1. Si substituting for Al at the Σ5 (310)[001] symmetric tilt grain boundary in CsCl-type RhAl, one solute atom per 0.84 nm²: r²SCAN (remark: not checked against measurements) segregation energy from a substitutional site in bulk RhAl (negative if bound) (most stable site) -0.56 eV
2. amorphous In-Ga-Zn oxide (In:Ga:Zn = 2:1:2), In atom (bonded to 6 O; 3.86 Å from the defect) at an O vacancy holding one H (charge +1; as H on metal; the missing O was bonded to 3 In; nearest metals In at 2.1 Å, In at 2.1 Å, In at 2.6 Å, In at 3.3 Å and Zn at 3.5 Å): LAK on r2SCAN geometries (remark: such values missed their lab check, which had only other elements; a learned potential made the glass) quadrupole coupling C_Q of ¹¹⁵In -298 MHz
3. junction of two Si-terminated CaF2-type CoSi2(111) electrodes separated by a layer of O with an areal density of 3.3 atoms nm⁻², lower layer first, close-packed directions parallel, aligned electrodes: PBEsol (remark: the same calculation in r2SCAN missed its lab check; an idealized interface; a lower structure may exist) work of separation (at the weakest cut) 2.87 J/m²
4. amorphous In-Ga-O with In:Ga = 1:1, 12 O atoms (those within 4 Å of the defect) at an O vacancy (charge 0; the missing O was bonded to 2 In and 1 Ga; nearest metals Ga at 1.5 Å, In at 1.7 Å, In at 2.7 Å, Ga at 3.1 Å and Ga at 3.2 Å): r²SCAN (remark: not checked against measurements; a learned potential made the glass) mean initial-state O 1s binding-energy shift (relative to the same atoms without the defect) 0.04 eV
5. first intermediate in the aqueous cleavage of the Ge-N bond of Ge(OH)3-NHGe(OH)3 (a cluster model of the oxidised surface of a nitride of Ge) by HF2⁻, 3 further explicit waters, etchant at 1 mol/L, associative path; at this point: adduct: ωB97M-V/SMD//B3LYP-D4 Ge-N Wiberg bond order (bond to the leaving group) 0.79, intrinsic atomic orbital charge on the central Ge 1.72 e, intrinsic atomic orbital charge on the leaving N -1.09 e, Ge-F Wiberg bond order (new bond) 0.42
6. an O vacancy near the interface of amorphous Al2O3 on amorphous In3GaZn2O8, 2.2 Å into the amorphous Al2O3 from interface 1, total charge +1, reaction: H in the O vacancy → the vacancy + H on a nearby anion: HSE06 (remark: one path at one site in one model; an end point may not be fully relaxed; more than one step, with one saddle converged; the products have a lower arrangement; not checked against measurements) reverse barrier 2.51 eV
7. Al2O3-covered Al0.25Ga0.75N(0001), O vacancy (charge +2; 2.9 Å into the amorphous Al2O3 from the interface at the N face (000-1) of Al0.25Ga0.75N; nearest its centre are Al at 2.2 Å, O at 2.2 Å and Al at 2.3 Å) in a stack: PBEsol on HSE06 geometries (remark: atoms' shifts narrowly missed their lab check; one small model of the interface; the glass has partly ordered; includes a wider rearrangement of the stack; atoms move off their sites) initial-state Al 2p binding-energy shift caused by the defect (one atom 3.4 Å from the defect's centre) 1.89 eV, initial-state Al 2p binding-energy shift caused by the defect (one atom 3.5 Å from the defect's centre, the lower in value of 2 sorts there) 1.11 eV, initial-state Al 2p binding-energy shift caused by the defect (one atom 3.5 Å from the defect's centre, the higher in value of 2 sorts there) 1.50 eV, initial-state Al 2p binding-energy shift caused by the defect (one atom 3.6 Å from the defect's centre) 0.87 eV
8. F_S in free-standing monolayer 1T-HfS2: HSE06 most stable charge with Fermi level in mid gap 1 e, highest stable charge 1 e, lowest stable charge 0.00 e
9. amorphous MoO3 with 4.1 OH per nm² (a model of molybdenum's native oxide), HfCl4 adsorbed on a full inhibitor layer of (dimethylamino)trimethylsilane (bound by SiMe3(NMe2) + H* → SiC3H9* + C2H7N; 2.7 per nm²), less one molecule per cell,, 1.46 nm² cell: transition-state theory on r2SCAN+rVV10 (remark: not checked against measurements; one patch of a glass that a learned potential made; with estimated vibrations) Arrhenius activation energy of molecular desorption (250 °C) 1.13 eV, log10 of the prefactor of molecular desorption in s⁻¹ (250 °C) 17.0, log10 of the rate constant of molecular desorption in s⁻¹ (150 °C) 3.5, log10 of the rate constant of molecular desorption in s⁻¹ (250 °C) 6.1, log10 of the rate constant of molecular desorption in s⁻¹ (350 °C) 7.9
10. nitrogen substituting for oxygen in amorphous indium gallium zinc oxide (In:Ga:Zn = 4:1:1), O site originally coordinated by four In atoms at 2.12, 2.15, 2.17 and 2.20 Å: HSE06 (remark: a learned potential made the glass; not checked against measurements, and a related check on crystals missed; one site in one model) transition level above valence band (+1/-1) 1.48 eV
11. gas-phase dissociative electron attachment e⁻ + Ti(NH2)(NMe2)2 → Ti(NMe2)2 + NH2⁻: ωB97M-V//ωB97X-D3(BJ) (remark: not checked against measurements) thermochemical threshold energy at 0 K 3.46 eV
12. SiO2 in the amorphous state, one CH4 molecule, diffusion bottleneck of a single cell, in an Si9O9 ring, centered 2.59 Å from the closest atom of the guest-free glass, closest contact d(H–O) = 2.31 Å: transition-state theory on r2SCAN+rVV10 (remark: not checked against measurements; a learned potential made the glass; uncertain by an order of magnitude or more; a real film may be far more permeable) log10 of the permeability in mol/(m s Pa) (that cell's, dilute gas, 25 °C) -19.7, log10 of the permeability in mol/(m s Pa) (that cell's, dilute gas, 200 °C) -17.8, log10 of the permeability in mol/(m s Pa) (that cell's, dilute gas, 400 °C) -16.8, log10 of the permeability in mol/(m s Pa) (that cell's, dilute gas, 900 °C) -15.7
13. Ru grown pseudomorphically on fcc Co(100), 1 ML coverage: r2SCAN+rVV10 work function 5.23 eV, shortest distance from the first layer to substrate Co 2.60 Å, Bader charge per atom of the first layer -0.13 e, magnitude of the top layer's Hirshfeld spin moment per atom 0.49 μB, top layer's d-band centre relative to the Fermi level -1.79 eV
14. layered hexagonal (held flat) Al0.75Sc0.25N with P on 8.33% of the anion sites, stress-free, one quasi-random Al36Sc12P4N44 cell: r2SCAN+rVV10 effective coordination number of P 4.7, mean bond length of P 2.335 Å
15. β-Ga2O3 (-301) twin boundary: r²SCAN (remark: not checked against measurements) work of separation 1.41 J/m²
16. an isolated pair of neutral Ba and Lu atoms, lowest electronic state found, spin-unrestricted: scalar-relativistic MP2 (remark: unlike r2SCAN's) net number of unpaired spins (1.3 Å apart) 1, net number of unpaired spins (1.4 Å apart) 3, net number of unpaired spins (1.5 Å apart) 3, net number of unpaired spins (2.6 Å apart) 1
17. bare Rh(111), reaction C5H5* → C5H4* + H* (ligand's decomposition on a metal; following CpH → C5H5* + H), 0.99 nm² cell: rev-vdW-DF2//r2SCAN+rVV10 (remark: not checked against measurements; its electronic state is in doubt; r2SCAN+rVV10's magnetism here may be an artefact) reaction energy 0.68 eV
18. isolated neutral Ar–Pd atom pair, lowest-energy state found, zero impact parameter, as a function of c.m. collision energy: scalar-relativistic r2SCAN (remark: not checked against measurements) distance of closest approach (at 1000 eV) 0.572 Å, distance of closest approach (at 3000 eV) 0.3898 Å
19. amorphous In-Ga-O with In:Ga = 3:1, In atom (bonded to 6 O; 3.20 Å from the defect) at interstitial H (charge +1; as a hydroxyl; nearest metals In at 2.5 Å, In at 2.7 Å, In at 2.7 Å, In at 2.9 Å and In at 3.2 Å): r²SCAN (remark: such values missed their lab check, which had only other elements; a learned potential made the glass) quadrupole coupling C_Q of ¹¹⁵In -213 MHz, field-gradient asymmetry η 0.45
20. Rh_4 cluster on the clean m-HfO2(-111) surface, most favorable lying-down configuration: r2SCAN+rVV10 shortest Rh-Rh distance within the cluster 2.33 Å, shortest distance to a surface O atom 2.12 Å, net Bader charge on the cluster 0.14 e, net Hirshfeld spin moment on the cluster 3.8 μB, adhesion energy against the free cluster frozen in this shape (positive if bound) 5.66 eV
21. clean W(110) surface, reaction [C2H5O]* + Mo(NtBu)2(NMe2)2 → NMe2* + [C2H5O]Mo(NtBu)2(NMe2) (Mo(NtBu)2(NMe2)2 = bis(tert-butylimido)bis(dimethylamido)molybdenum) at a full inhibitor layer of ethanol (bound by EtOH → C2H5O* + ½ H2; 6.7 per nm²), supercell area of 1.48 nm²: r2SCAN+rVV10 (remark: not checked against measurements) reaction energy (from the separated reactants to the adsorbed products) 0.21 eV
22. N2H4* + F* → NH2NH* + HF* on Mo(321): harmonic transition-state theory on rev-vdW-DF2 (remark: this method missed its lab check on barriers) log10 of the forward rate constant in s⁻¹ (200 °C, per site at unit coverages) 0.1, log10 of the forward rate constant in s⁻¹ (300 °C, per site at unit coverages) 2.4, log10 of the forward rate constant in s⁻¹ (400 °C, per site at unit coverages) 4.1, log10 of the backward rate constant in s⁻¹ (300 °C, per site at unit coverages) 10.0
23. Ru(CH3C(CH)C(CH2)CH3)(ads) on Ru(10-15): rev-vdW-DF2 (remark: this method missed its lab check) formation energy (against Ru(s), CH4(g) and H2(g)) 3.77 eV
24. InGaZnO4 (amorphous, quench rate = 3 K/ps), O atom (neighbours Ga at 1.83 Å (which has 4 O), Ga at 1.87 Å (5 O), In at 2.22 Å (5 O); 3.32 Å from the defect) at an O vacancy (charge 0; the missing O was bonded to 2 In and 1 Zn; nearest metals In at 1.8 Å, In at 1.9 Å, Zn at 2.0 Å, Ga at 3.0 Å and Zn at 3.4 Å), broadening of 1 eV, energy axis shifted so the ZnO peak matches experiment: r2SCAN with half a core hole (remark: not checked against measurements; a learned potential made the glass) peak cross-section of the O K-edge absorption (1st of 3 peaks) 0.80 Mb, peak cross-section of the O K-edge absorption (2nd of 3 peaks) 1.07 Mb, peak cross-section of the O K-edge absorption (3rd of 3 peaks) 0.58 Mb
25. aqueous [SnF5(OH)]²⁻, octahedral, singlet: B3LYP-D4/C-PCM with 12 explicit outer waters mean bond length from Sn to F 2.023 Å, mean bond length from Sn to hydroxide 2.002 Å, number of hydrogen bonds donated to the outer waters 1, number of hydrogen bonds accepted from the outer waters 7
26. amorphous Si3N4 surface with 4.3 NH2 nm⁻² and 4.3 NH nm⁻², reaction benzotriazole → C6H4N3* + H* (by N-H scission, opening one of the surface's Si-N bonds), supercell area of 1.16 nm²: optB88-vdW//r2SCAN+rVV10 (remark: not checked against measurements; its edge-sharing tetrahedra may be unusually reactive; one patch of a glass that a learned potential made; the slab has a lower form) reaction energy (from the separated reactants to the adsorbed products) -0.88 eV
27. zincblende AlAs (F-43m), substitutional beryllium on the aluminum site (Be_Al), defect charge -1, concentration 1e20 cm⁻³, carrier-phonon scattering not included: HSE06 (partly with r2SCAN force constants) + T-matrix and Boltzmann transport (remark: the same calculation in r2SCAN missed its lab check on dopants that give free carriers; the defect's scattering is probably a little low) lattice thermal conductivity at 200 K 116 W/(m K), lattice thermal conductivity at 400 K 55.8 W/(m K), lattice thermal conductivity at 600 K 35.6 W/(m K)
28. monolayer MoS2, after adsorbing 2.9 O per nm², removal of one surface atom as MoO3(g), 1.40 nm² cell: RPBE//r2SCAN+rVV10 (remark: not checked against measurements; an upper bound; its electronic state is in doubt; this coverage is unstable against its neighbours, or a lower structure was missed) removal energy (at the easiest site found, with any ligands taken from the surface) 3.20 eV
29. gas-phase ligand exchange Ni(CH2CHCH2)Cp + Al(CH3)3 → Ni(CH3)Cp + Al(CH2CHCH2)(CH3)2: collision-limit rate theory on PBE0-D3(BJ)//ωB97X-D3(BJ) (remark: not checked against measurements; no saddle was found, and the real rate may be far lower; needs a change of spin, so may be far slower) log10 of an upper bound on the rate constant in cm³ molecule⁻¹ s⁻¹ (100 °C, triplet path, high-pressure limit) -20.5, log10 of an upper bound on the rate constant in cm³ molecule⁻¹ s⁻¹ (200 °C, triplet path, high-pressure limit) -17.6, log10 of an upper bound on the rate constant in cm³ molecule⁻¹ s⁻¹ (300 °C, triplet path, high-pressure limit) -15.7, log10 of an upper bound on the rate constant in cm³ molecule⁻¹ s⁻¹ (400 °C, triplet path, high-pressure limit) -14.4
30. a shorted capacitor of polar (Pca21) Hf0.5Zr0.5O2 (001) between W(110) electrodes, 8 cation planes thick, ordered alloy, bcc W strained to fit the film, abrupt single-domain model, polarization counted from cubic fluorite, with Al in place of all the outermost cations and 1/2 O removed for each outermost cation at its top interface: r2SCAN+rVV10 (remark: not checked against measurements; such voltages were far off in lab checks, mostly with the wrong sign) built-in voltage (top electron barrier minus bottom, at zero displacement field) 0.16 V
31. CN on CoSi(100) with mixed Co/Si termination, A = 1.17 nm²: r2SCAN+rVV10//rev-vdW-DF2 (remark: not checked against measurements; the surface itself rearranges; at best metastable in rev-vdW-DF2; the slab's lower magnetic state isn't used) mean formation energy per adsorbate (12.8 per nm², against CH4(g), NH3(g) and H2(g)) 3.41 eV
32. gas-phase reaction SnCl(NMe2)3 → Sn(NMe2)3 + Cl: ωB97M-V//PBE0-D3(BJ) bond dissociation enthalpy at 298 K 378.7 kJ/mol, Gibbs energy of reaction at 298 K and 1 bar 338 kJ/mol, Gibbs energy of reaction at 500 K and 1 bar 309 kJ/mol, Gibbs energy of reaction at 700 K and 1 bar 279 kJ/mol